Calculated properties

1. HfPbSe₄Tl₂ (space group C2/c, no. 15): r²SCAN+rVV10 formation enthalpy -0.9 eV per atom
2. BiTaSe2 (space group P-6m2): DFT (r2SCAN) formation enthalpy -0.7 eV per atom
3. orthorhombic holmium manganite: DFT (r2SCAN) formation enthalpy -3.1 eV per atom
4. CsAlCl4 (space group Pnma): r²SCAN+rVV10 formation enthalpy -2.1 eV per atom
5. Al₂O₆SrTi (space group Cmcm, no. 63): DFT (r2SCAN) formation enthalpy -3.3 eV per atom
6. SbSBr (antimony sulfobromide) (space group Pnma, no. 62): r²SCAN+rVV10 formation enthalpy -0.5 eV per atom
7. GeNa₃NiSr (space group P3̄m1, no. 164): DFT (r2SCAN) formation enthalpy -0.1 eV per atom
8. HgLi₂Na₅ (space group P4/mmm, no. 123): DFT (r2SCAN) formation enthalpy -0.1 eV per atom
9. FeRbS₂ (space group Immm, no. 71): r²SCAN+rVV10 formation enthalpy -1.0 eV per atom
10. K₂(HTeO₃)₂·H₂O (space group P2₁, no. 4), spin-unpolarized: r²SCAN+rVV10 formation enthalpy -1.3 eV per atom
11. Ba₂O₆TaTl (space group R3̄, no. 148): DFT (r2SCAN) formation enthalpy -2.7 eV per atom
12. HNaO₄Rh₂ (space group P3̄m1, no. 164): DFT (r2SCAN) formation enthalpy -1.2 eV per atom
13. C₃CaMgP (space group R3̄m, no. 166): r²SCAN+rVV10 formation enthalpy -0.5 eV per atom
14. clinocervantite (antimony tetroxide): hybrid DFT (HSE06) formation enthalpy -1.3 eV per atom [measured: SbO2 (phase not stated): formation enthalpy -447.99 kJ/mol (298 K)]
15. tetragonal AuCl₃Cs perovskite (space group I4/mmm, no. 139): DFT (r2SCAN) formation enthalpy -1.3 eV per atom
16. Cs2AgSbCl6 double perovskite (space group Fm-3m): r²SCAN+rVV10 formation enthalpy -1.6 eV per atom
17. S₆Sc₅ (space group C2/m, no. 12): DFT (r2SCAN) formation enthalpy -2.2 eV per atom
18. TiO(SO₄) (titanyl sulfate) (space group C2/c, no. 15): r²SCAN+D4 formation enthalpy -2.2 eV per atom [measured: TiO(SO4) (phase not stated): formation enthalpy -1637 kJ/mol (298 K)]
19. CsH₆Mg₂Rb (space group Fm3̄m, no. 225): DFT (r2SCAN) formation enthalpy -0.3 eV per atom
20. cubic Laves phase Ir₂Sr: DFT (r2SCAN) formation enthalpy -0.3 eV per atom
21. Br₂OOs (space group Immm, no. 71): optB86b-vdW formation enthalpy -0.5 eV per atom
22. As₂KLiSi (space group I4̄m2, no. 119): DFT (r2SCAN) formation enthalpy -0.5 eV per atom
23. N₂O₁₁Pt₃ (space group P312, no. 149): r²SCAN+D4 formation enthalpy -0.4 eV per atom
24. CdNa₂S₄Sn (space group I4̄2m, no. 121): r²SCAN+rVV10 formation enthalpy -0.9 eV per atom
25. CN₄Ti₂ (space group P3̄m1, no. 164): r²SCAN+rVV10 formation enthalpy -1.1 eV per atom
26. CdNi (space group P4/mmm, no. 123): DFT (r2SCAN) formation enthalpy 0.1 eV per atom
27. Li2TlSb (space group Fm-3m): DFT (r2SCAN) formation enthalpy -0.5 eV per atom
28. In3SeCl7 (space group P3m1): HSE06+D3 formation enthalpy -1.2 eV per atom
29. CCaCl (space group C2/m, no. 12): DFT (r2SCAN) formation enthalpy -1.4 eV per atom
30. Al₅La₂Sc₄ (space group I4/mmm, no. 139): DFT (r2SCAN) formation enthalpy -0.4 eV per atom
31. Li3IrPd2 (space group P4/mmm): DFT (r2SCAN) formation enthalpy -0.2 eV per atom
32. Al₂S₄Te (space group P4₂/mnm, no. 136): r²SCAN+rVV10 formation enthalpy -0.9 eV per atom